With r2SCAN-D4/SMD//B3LYP-D4, we obtain for the aqueous cleavage of the Si-O bond of Si(OH)2-O in the ring Si(OH)2O(Si(OH)2O)3 (a cluster model of SiO2) by acid hydrolysis with H3O⁺ (explicit solvation by 3 further H2O, 1 mol dm⁻³ etchant, by an associative mechanism) (remark: this method missed its lab check; probably too high, as the hydronium must stay beside the bond) a Gibbs energy of the reactant complex relative to the separated reactants (25 °C) of 6.3 kJ/mol, a Gibbs energy of the first intermediate relative to the separated reactants (adduct, 25 °C) of 64.1 kJ/mol, a Gibbs energy of the second intermediate relative to the separated reactants (adduct, 25 °C) of 76.0 kJ/mol, a Gibbs energy of the third transition state relative to the separated reactants (Si-O breaks and H transfer, 25 °C) of 81.1 kJ/mol and a Gibbs energy of the product complex relative to the separated reactants (25 °C) of 29.7 kJ/mol.

Calculations on a C atom (in C2H5; bonded to 3 H and C) of reacted EtI (split into C2H5 (on Ru) and I (on Ru)) on uncovered (0001) face of ruthenium (adsorbed at a surface density of 0.99 × 10¹⁴ per cm²) with r2SCAN on r2SCAN+rVV10 geometries (remark: other products may be lower) yield a Bader charge of C (ground state) of -0.04 e, a Bader charge of C (with the core hole, counting its charge) of -1.10 e and an adsorbate's gain of Bader electrons with the core hole (which overstates the charge transfer) of 0.58.

Calculations on the gas-phase reaction [HfMe4]2 → 2 HfMe4 with PBE0-D3(BJ) (remark: not checked against measurements) yield a dissociation enthalpy at 298 K of 33.5 kJ/mol and a reaction entropy at 298 K and 1 bar of 204 J/(mol K).

With rev-vdW-DF2, we obtain for the heterogeneous reaction RhH(PF₃)₄(gas) + 2 H₂O₂(gas) → Rh(solid) + 4 POF₃(gas) + 5/2 H₂(gas) (remark: this method missed its lab check, putting depositions too far uphill) an electronic reaction energy of -6.37 eV, a reaction free energy with each gas at 1 bar (200 °C) of -8.72 eV, a reaction free energy with each gas at 1 bar (300 °C) of -9.11 eV and a reaction free energy with each gas at 1 bar (400 °C) of -9.50 eV.

With HSE06 on r2SCAN+rVV10 geometries, we obtain for Pca2₁ ZrO₂ with 6.25% Ti on the cation sites (uniform cation-plane-crossing switching path through Pbcm (oxygen crosses), (001) film, ε_biax = +2%, one quasirandom Zr₃₀Ti₂O₆₄ cell) a theoretical band gap (at the transition state) of 4.5 eV.

With r2SCAN+rVV10, we obtain for a surface Ga atom (bonded to 5 O; 1.9 Å below the surface's top heavy atom; one of 4 alike) of hydroxylated β-Ga2O3(010), with 5.8 terminal OH and 5.8 bridging OH per nm² a shortest bond length Ga-O of 1.86 Å and a longest bond length Ga-O of 2.06 Å.

With r2SCAN meta-GGA, we obtain for polar orthorhombic (Pca21) Hf0.5Zr0.5O2 with Ge on 6.25% of the cation sites (stress-free, one quasi-random Hf15Zr15Ge2O64 cell, uniform polarization reversal with oxygen crossing the cation planes, through Pbcm) (remark: the same calculation in r2SCAN+rVV10 missed its lab check; real films switch at far lower fields) an intrinsic coercive field from the path's steepest slope (forward) of 19.0 MV/cm and an intrinsic coercive field from the path's steepest slope (backward) of 19.1 MV/cm.

Calculations on an H atom (of a hydroxyl; nearest O at 0.973 and 2.27 Å; its O has Zn at 2.10 Å (which has 4 O), In at 2.25 Å (6 O), In at 2.32 Å (6 O)) at interstitial H (charge +1; as a hydroxyl; nearest metals Zn at 2.3 Å, Zn at 2.5 Å, In at 2.5 Å, In at 2.7 Å and In at 2.9 Å) in amorphous indium gallium zinc oxide with an atomic ratio of In:Ga:Zn = 5:1:6 with LAK on r2SCAN geometries (remark: such values missed their lab check, which had only other elements; a learned potential made the glass) yield a quadrupole coupling C_Q of ²H of 0.276 MHz and a field-gradient asymmetry η of 0.04.

With transition-state theory on rev-vdW-DF2//r2SCAN+rVV10, we obtain for tricarbonyl(1,3-cyclohexadiene)ruthenium adsorbed on a full inhibitor layer of (dimethylamino)trimethylsilane (bound by SiMe3(NMe2) + H* → SiC3H9* + C2H7N; 0.7 per nm²) on methylated amorphous SiO₂ with 2.8 × 10¹⁴ Si-CH₃/cm² and 1.4 × 10¹⁴ OH/cm² (SiOCH model) (cell footprint 1.45 nm²) (remark: not checked against measurements; one patch of a glass that a learned potential made; the slab may have a lower form; with estimated vibrations) a log10 of the rate constant of molecular desorption in s⁻¹ (150 °C) of 12.5.

Calculations on anatase TiO2 with 1 Ca for Ti and 2 interstitial H in 8 formula units (lowest arrangement found, stress-free, space group P1, the ideal anatase cell's axes a ≤ b) with DFT (PBEsol) (remark: the same calculation in PBEsol on the r2SCAN+rVV10 structure missed its lab check) yield an optical permittivity along a of 5.96, an optical permittivity along b of 5.74 and an optical permittivity along c of 5.43.

With r2SCAN meta-GGA, we obtain for a Ga atom (bonded to 4 O; 3.49 Å from the defect) at interstitial H (charge -1; as H on metal; nearest metals Zn at 1.7 Å, Zn at 1.8 Å, Zn at 1.9 Å, Ga at 3.1 Å and Ga at 3.5 Å) in amorphous Ga-Zn oxide (Ga:Zn = 2:1) (remark: such values missed their lab check; a learned potential made the glass; usually not the lowest form at this charge; includes a lasting rearrangement of the glass) a quadrupole coupling C_Q of ⁷¹Ga of 12.4 MHz and a field-gradient asymmetry η of 0.79.

With r2SCAN meta-GGA, we obtain for the Σ59 (553)[1-10] symmetric tilt grain boundary in bcc Mo a shortest Mo-Mo distance of 2.38 Å.

With r2SCAN+rVV10, we obtain for Cr-substituted polar orthorhombic HfO₂ with Cr on 6.25% of cation sites and 1.56% of the O sites vacant to compensate it (zero stress, one Hf₃₀Cr₂O₆₃ special quasirandom structure (SQS)) a volume per cation site of 32.90 Å³, a mean polar displacement of the anions from their fluorite sites of 0.265 Å and a net spin moment of the cell (from a start with parallel spins) of 6 μB.

Calculations on an In atom (bonded to 6 O; 2.29 Å from the defect) at an O vacancy holding one H (charge -1; as H on metal; the missing O was bonded to 2 In and 2 Ga; nearest metals In at 2.0 Å, In at 2.3 Å, Ga at 2.3 Å, Ga at 2.3 Å and In at 2.9 Å) in amorphous indium gallium zinc oxide with an atomic ratio of In:Ga:Zn = 3:2:1 with LAK on r2SCAN geometries (remark: such values missed their lab check, which had only other elements; a learned potential made the glass; it may ionize in a larger cell; metals trap two of the electrons, and in HSE06 such forms are almost never as stable as charge +1) yield a quadrupole coupling C_Q of ¹¹⁵In of 150 MHz.

Calculations on a substitutional Ti impurity at the Hf site (TiHf) in baddeleyite-type hafnium oxide (charge +1, spin 1/2, about C1 symmetry, nucleus: O with 1 Ti at 2.07 Å and 2 Hf at 2.23 to 2.27 Å, with the most spin) with HSE06 hybrid DFT yield an isotropic ¹⁷O hyperfine coupling a of -48.7 MHz, an axial ¹⁷O hyperfine coupling b (A∥ = a + 2b) of -122 MHz, a quadrupole coupling eQVzz/h of ¹⁷O of -13.8 MHz, a field-gradient asymmetry η of 0.26, a net spin on the atom (in its Voronoi cell) of 0.826 electrons and a net s spin on the atom (in its PAW sphere) of 0.012 electrons.

With r2SCAN ΔSCF, we obtain for Si on Al's site next to Si on Al's site in alpha-Al2O3 (R-3c) (charge -2, atom: O with 1 Si at 1.64 Å and 2 Al at 1.84 to 1.85 Å, 1.6 Å from the defect) (remark: such values missed their lab check) a core-level O 1s binding-energy shift (relative to the perfect crystal) of -0.18 eV, an initial-state part of the O 1s shift (relative to the perfect crystal) of -0.22 eV and a final-state (screening) part of the O 1s shift (relative to the perfect crystal) of 0.04 eV.

Calculations on monoclinic HfO₂ of space group P21/c doped with Al at a 6.25% cation-site fraction and F at a 3.12% anion-site fraction (zero stress, one Hf₃₀Al₂O₆₂F₂ special quasirandom structure (SQS)) with r2SCAN+rVV10 yield a density of 9.812 g/cm³ and an effective polar phonon frequency of 341 cm-1.

With rev-vdW-DF2, we obtain for scission of chemisorbed Si₂H₆ into adsorbed SiH₃SiH₂ and adsorbed H on CsCl-type RuSi(110) with Ru/Si termination (remark: not checked against measurements; an adsorbate has partly split; a bond is so stretched that an adsorbate may be little more than its pieces) a reaction energy (each species adsorbed separately) of 0.12 eV.

With r2SCAN+rVV10, we obtain for one Kr atom in ZrO₂ glass (guest at the saddle point in one glass model's migration bottleneck, inside a ring with 5 Zr and 5 O members, centred 1.12 Å from the nearest atom before gas insertion, tightest contact Kr to O 2.48 Å) (remark: a learned potential made the glass; bonds of the glass change; one of the path's saddles is unconfirmed, so the barrier may be too low; a lower path may be missing) a harmonic wavenumber of the guest with the glass held still (highest mode) of 270 cm-1 and a harmonic wavenumber of the guest with the glass held still (2nd highest mode) of 130 cm-1.

Calculations on gaseous SnMe3(NCO) (name: (isocyanato)trimethyltin) with binary-encounter-Bethe (BEB) theory on Hartree-Fock orbitals with an ωB97M-V threshold (remark: not checked against measurements) yield an electron-impact ionization rate coefficient (Maxwellian electrons, kT = 2 eV) of 2.7e-16 m³/s, an electron-impact ionization rate coefficient (Maxwellian electrons, kT = 3 eV) of 2.4e-15 m³/s, an electron-impact ionization rate coefficient (Maxwellian electrons, kT = 5 eV) of 1.8e-14 m³/s and an electron-impact ionization rate coefficient (Maxwellian electrons, kT = 10 eV) of 1e-13 m³/s.

Calculations on a single Co adatom on Co(0001) with 25% of the surface-layer atoms replaced by Mg with transition-state theory on r2SCAN+rVV10 with RPBE's prefactor (remark: not checked against measurements; the added element's arrangement is assumed; the prefactor is assumed, and may be tenfold off) yield a rate per path of exchange with a surface atom (25 °C) of 9e-12 s⁻¹, a rate per path of exchange with a surface atom (100 °C) of 5.5e-07 s⁻¹, a rate per path of exchange with a surface atom (250 °C) of 0.16 s⁻¹ and a rate per path of exchange with a surface atom (400 °C) of 170 s⁻¹.

With rev-vdW-DF2, we obtain for the band of the Si-H stretch of SiH bonded to three Si (one mode per cell) at the reacting site before the step Cl* + H* → HCl(g) (at the two atoms of one dimer (Si-Cl and Si-H)) on otherwise clean Si(001)-2×1 (2.4 nm² cell) (remark: not checked against measurements) an infrared intensity (per cell, field normal to the surface) of 12 km/mol.

Calculations on chlorine transfer from ScCl₂* to the Sc/Si-terminated ScSi(010) surface (c < a < b axis convention) to give ScCl* and Cl* with r2SCAN+rVV10//rev-vdW-DF2 (remark: the same calculation in rev-vdW-DF2 missed its lab check; the program warned about an electronic state; no saddle was found on the path) yield an energy of the proposed path's top above the adsorbed reactant of 0.99 eV.

With HSE06 (relaxed in HSE06), we obtain for hydrogen interstitial defect in a-In-Zn-O, In/Zn = 1/2 (remark: a learned potential made the glass; the activation energy is too high, to judge by measurements) a standard deviation over samples of the long-range migration barrier from the deepest site (charge +1) of 0.11 eV.

Calculations on the reaction Al(C2H5)(Cp)* → Al(C2H5)* + (Cp)* on Al-terminated θ-CuAl2(001) with r2SCAN+rVV10//rev-vdW-DF2 (remark: this method puts whole depositions too far uphill; a bond is so stretched that an adsorbate may be little more than its pieces) yield a reaction energy (each species adsorbed separately) of -0.19 eV.

With scalar-relativistic ωB97M-V, we obtain for an isolated pair of neutral Ba and Au atoms (lowest electronic state found, head-on collision, by centre-of-mass energy) (remark: not checked against measurements) a distance of closest approach (at 1000 eV) of 0.780 Å and a distance of closest approach (at 3000 eV) of 0.575 Å.

Calculations on removal of one neutral chlorine atom from gaseous Si(SiH₃)Cl⁻ to leave Si(SiH₃)⁻ with ωB97M-V//ωB97X-D3(BJ) (remark: not checked against measurements) yield a dissociation energy at 0 K of 4.31 eV.

With r2SCAN+rVV10, we obtain for one K atom on a free-standing GaSe monolayer missing one Se atom from its upper face (as adsorbed, incident from above, supercell with 63 atoms in the sheet) a highest filled level relative to the vacuum (on the atom's side) of -3.99 eV and a lowest empty level relative to the vacuum (on the atom's side) of -3.42 eV.

With rev-vdW-DF2, we obtain for the sublimation Ga2(dmae)2(Me)4(s) → Ga2(dmae)2(Me)4(g) (molecular crystal, space group Pna21, hypothetical packing copied from the In analogue) (remark: this method missed its lab check on differences between like compounds; this functional's sublimation energies depend on the pseudopotentials) a static sublimation energy (no vibrations) of 115.3 kJ/mol, a sublimation enthalpy at 298 K of 110.9 kJ/mol, an energy to separate the crystal into unrelaxed molecules of 118.7 kJ/mol and an energy change of a free molecule on relaxing from its shape in the crystal of -3.4 kJ/mol.

Calculations on Mn impurity at the Σ9 (114)[11̄0] symmetric tilt grain boundary in face-centered cubic Cu (most open Cu substitutional site, solute coverage 1/1.08 nm⁻²) with r2SCAN meta-GGA (remark: this method missed its lab check) yield a segregation energy from a substitutional site in bulk Cu (negative if bound) of -0.29 eV.

With r2SCAN+rVV10, we obtain for Li single atom on pristine 2D hexagonal bilayer SiO₂, free-standing (remark: not checked against measurements) a barrier to pass through the sheet from where it lands of 0.52 eV.

Calculations on perovskite SrTiO3 with 1 Al for Ti and 1 Ta for Ti in 8 formula units (lowest arrangement found, stress-free, space group Pm, pseudocubic axes a ≤ b ≤ c, single domain at 0 K and fixed strain) with DFT (PBEsol) (remark: the same calculation in r2SCAN+rVV10 missed its lab check; a very soft mode makes the permittivity uncertain along one axis; functionals disagree over twofold along one direction; the cell is polar, so this may be a frozen ferroelectric's response; omits the quantum motion that keeps real SrTiO3 non-polar) yield a mean static permittivity of 228, a static permittivity along a of 96.9, a static permittivity along b of 96.0 and a static permittivity along c of 490.